Calculated properties

Ag2CuAu3I8 (C2) / OFR2 / density of states N(E) averaged over approximately EF ± 0.4 eV: 0.724 states/eV per atom
hP16-tungsten triboride (No. 194), neutral N interstitial (N_i), 48-atom cell / r2SCAN+SOC / density of states N(E) averaged over approximately EF ± 0.4 eV: 0.150 states/eV per atom
La6In2CO (Fm-3m), B substituting for C, 1 in 4 / r²SCAN / density of states N(E) averaged over approximately EF ± 0.4 eV: 0.531 states/eV per atom
tetragonal W2Rh9Zn (No. 123), Co substitutional on Rh (Co_Rh) (site 4 of 4), 11.1% Co / LDA / density of states N(E) averaged over approximately EF ± 0.4 eV: 0.863 states/eV per atom
LiRuO3 (R-3c), Na substituting for Li, 1 in 8 / LDA (remark: doubtful: a missing or small moment may come from starting with too little spin, or none) / density of states N(E) averaged over approximately EF ± 0.4 eV: 0.626 states/eV per atom
orthorhombic PdAu3 (No. 25) / BEEF-vdW / density of states N(E) averaged over approximately EF ± 0.4 eV: 0.359 states/eV per atom
rocksalt cerium nitride, neutral Li interstitial (Li_i), 32-atom cell / OFR2 / density of states N(E) averaged over approximately EF ± 0.4 eV: 1.252 states/eV per atom
CaRuFeSi2 (I-4m2) / HISS (remark: doubtful: the cells may be in different spin or electronic states, so their differences needn't come from the stated change) / density of states N(E) averaged over approximately EF ± 0.4 eV: 0.392 states/eV per atom
Hf2Zr5NbN8 (P2/m), neutral Nb-on-Zr antisite (site 2 of 2), 32-atom cell / HSE06 / density of states N(E) averaged over approximately EF ± 0.4 eV: 0.276 states/eV per atom
tetragonal FeCo3 (No. 139) / BEEF-vdW / density of states N(E) averaged over approximately EF ± 0.4 eV: 1.044 states/eV per atom / spin polarisation of the electronic states near the Fermi level: -55.98 % / highest spin moment of any atom: 2.551 Bohr magnetons
tetragonal Cu2Al (No. 141) / HSE06 / density of states N(E) averaged over approximately EF ± 0.4 eV: 0.194 states/eV per atom
orthorhombic Ti5GeSi2 (No. 69), Sn substitutional on Si (Sn_Si), 1 in 8 / r²SCAN / density of states N(E) averaged over approximately EF ± 0.4 eV: 0.959 states/eV per atom